First-principles data

crystal	symmetry	system	measured	functional	remark	result
MoW2	Cmme, No. 67	-	-	PET-MAD-S 1.6 (machine-learned potential)	-	volume 15.9 A^3/atom
AlGaInAs3	P3m1, No. 156	(11-20) surface, 8.3 Å thick film	-	revPBE+D3(BJ)	doubtful: it includes the strain energy of another functional's geometry	surface energy γ 0.82 J m⁻²
K4Br3Cl	Im-3m, No. 229	-	-	GGA-PBEsol	-	highest zone-center phonon frequency of the computed cell 128.3 1/cm; energy of mixing ΔE_mix (reference states: KCl and KBr, both in space group Pm-3m) 6.537 meV per atom; hole effective mass m_h* harmonically averaged over directions 1.023 m_0; G_VRH 10.08 GPa; isotropic Young's modulus in the Voigt–Reuss–Hill (VRH) scheme 25.75 GPa; Poisson's ratio (Hill) 0.277
Fe2P-type Pt2Ge	-	-	-	MACE-MPA-0 (machine-learned potential)	-	volume 15.7 A^3/atom
rhombohedral NbKO3	-	Mg atom occupying a K lattice site, 1-in-7 replacement	-	GGA-PBEsol	-	substitutional energy 0.51 eV
AuCu3Sn4	P2/m	neutral Au vacancy, 32-atom cell	-	GGA-PBE	-	mean outward displacement of first-shell atoms from the defect site -0.137 Å; largest displacement of a host atom 0.174 Å
CdMgS2	P3m1, No. 156	(11-20) surface, 4.1 Å thick film	-	GGA-PBEsol	-	CBM depth below vacuum 3.27 eV
Si7Ge	Cm, No. 8	In atom occupying a Ge lattice site, 1-in-4 replacement	-	WC	doubtful	net spin magnetic moment per cell 0.000 Bohr magnetons; maximum local spin moment 0.000 Bohr magnetons
B20 NiSi	P213, No. 198	-	NiSi (Pnma): formation enthalpy = -20.6 kcal/mol (298 K)	r²SCAN+rVV10	doubtful: it includes the strain energy of another functional's geometry	ΔH_f -0.39 eV atom⁻¹
delta-TiH2	-	(111) surface, 7.7 Å thick film	-	GGA-PBE	-	E_vac − E_F 4.15 eV
HfMoCN	P3m1	(11-20) surface, 6.0 Å film	-	r²SCAN	-	E_vac − E_F 4.01 eV
1T-PtSe2	P-3m1	Cl substituting for Se, 1 in 18	-	rev-vdW-DF2	doubtful: it includes the strain energy of another functional's geometry	substitutional energy 0.17 eV
NbWS4	Cm	sheet, 2 layers	-	LDA	-	E_vac − E_F 6.21 eV
SiSn	R-3m, No. 166	-	-	LDA	-	density of states N(E) averaged over approximately E_F ± 0.4 eV 0.247 states/eV per atom
TaSiC2	P3m1	P substituting for C (site 1 of 6), 1 in 24	-	GGA-PBE	-	substitutional energy 0.37 eV
MnV2	P-3m1, No. 164	(0001) surface, 10.4 Å thick film	-	GGA-PBE	doubtful	density of states N(E) averaged over approximately E_F ± 0.2 eV 1.034 states/eV per atom